formula	space group	system	functional	remark	result
In2GaAlN4	Cm	-	GW (G0W0@PBE)	-	theoretical band gap Eg 1.22 eV
O4SiSn	Cmmm	-2% biaxial strain parallel to (001)	DFT (PBE)	-	energy relative to the unstrained structure 10.24 meV atom⁻¹; mean biaxial stress (tension positive) -8.312 GPa
BiSbO4	Cmmm	-	DFT (PBE)	doubtful	lowest q = 0 optical phonon frequency ν_opt (minus sign if imaginary) 73.66 1/cm
Zn2Hg2Se3Te	Pm	+1.2% uniaxial strain along [100]	DFT (LDA)	-	energy relative to the unstrained structure 0.866 meV atom⁻¹; uniaxial stress σ (positive in tension) 0.863 GPa
NaLiCo2O4	P2/m	-	DFT (PBE)	-	theoretical Eg (direct) 0.807 eV
RbLaHfZrO6	Cm	+1.5% shear strain between [010] and [001]	SevenNet-l3i5 (machine-learned potential)	-	energy relative to the unstrained structure 0.483 meV atom⁻¹; τ 1.003 GPa
CoPd3Ni2	Amm2	+2% biaxial strain in the (001) plane	DFT (PBEsol)	-	longest Pd–X distance (X = first-shell neighbor) 2.700 Å; lattice strain Δd/d0 of the (001) planes -1.830 %
HT-CoLiO2	-	-	optB88-vdW	-	lowest q = 0 optical phonon frequency ν_opt (minus sign if imaginary) 243.9 1/cm